Formula, Symmetry, System, Theory, Result, experiment
Ta2OsAu, "P4/nmm, No. 129", -, r2SCAN, energy above the lowest-energy combination of other phases 58 meV atom⁻¹; DOS at the Fermi level 0.65 per eV per atom, -
(010) Zn12ScZrTi4O7N11 surface, "Pc, No. 7", -, r2SCAN, CH4 adsorption energy ΔE_ads in the molecular state from r2SCAN -0.37 eV, -
(02-21) GeTe2 surface, "P-3m1, No. 164", -, r²SCAN+rVV10, surface energy 0.3 J/m2, -
Lu14Si14O47, "Cm, No. 8", compare: mixture, LDA against the same mixture relaxed again, LDA energy relative to the mixture of competing phases 37 meV atom⁻¹, -
ZnSi2N2, "Pbca, No. 61", -, r2SCAN, density ρ 3.19 g/cm3; energy above the lowest-energy combination of other phases 333 meV atom⁻¹; cohesive energy (E_coh) 4.64 eV/atom, -
HfSiPO2N3, "P21/c, No. 14", -, HSE06, calculated energy band gap 4.4 eV, -
Ni2Ga2Ge, "P3m1, No. 156", -, r2SCAN, E_form -0.3 eV/atom, -
NH4InSeS, "P212121, No. 19", -, r²SCAN+rVV10, shear modulus G 12 GPa; elastic modulus (E) 29 GPa, -
Ag(S8)2(AsF6), "C2/c, No. 15", -, r²SCAN+rVV10, E_form -0.7 eV/atom, -
Ca14SnGe17O48, P1, -, r2SCAN, density ρ 4.55 g/cm3; cohesive energy (E_coh) 5.33 eV/atom, -
FeGa3, P42/mnm, "(112) surface, no spin", r2SCAN, surface energy 1.6 J/m2, -
Zr5Cd4SnB8, "R3m, No. 160", -, PBEsol, mean atomic volume 14 Å³/atom, -
TaNbO5, "Cm, No. 8", -, r²SCAN+rVV10, net magnetic moment μ 0.0 Bohr magnetons per atom, -
(001) tetragonal SnO surface, -, -, r²SCAN+rVV10, IP 4.4 eV, "SnO (P4/nmm): ionisation energy 4.65 eV (film, p-type, measured in air, photoelectron spectroscopy in air)"
(10-13) hexagonal Laves phase HfAl2 surface, -, -, r2SCAN, surface energy 1.9 J/m2, -
(310) Fe3InN surface, "Pm-3m, No. 221", -, r2SCAN, surface energy 1.3 J/m2, -
Tl2TiO3, "Pnma, No. 62", -, r²SCAN+rVV10, E_form -2.1 eV/atom, -
Bi3SbS6, Pm, -, r²SCAN+rVV10, shear modulus G 11.8 GPa; elastic modulus (E) 31.7 GPa, -
WPt3, P-3m1, -, r2SCAN, E_form -0.1 eV/atom, -
chalcopyrite BeGeAs2, -, -, HSE06, calculated smallest valence-to-conduction band separation at the same k-point 1.69 eV, -
CuVO4, C2/c, -, r²SCAN+U, net magnetic moment μ 0.0 Bohr magnetons per atom, -
Zn3BeTe4, P21/m, -, r²SCAN+rVV10, density ρ 5.48 g/cm3; cohesive energy (E_coh) 2.81 eV/atom, -
AcPaC2, R-3m, (10-14) surface, r²SCAN+rVV10, surface energy 0.9 J/m2, -
PbBiCrO4, "P42/m, No. 84", -, HSE06, calculated energy band gap 1.9 eV, -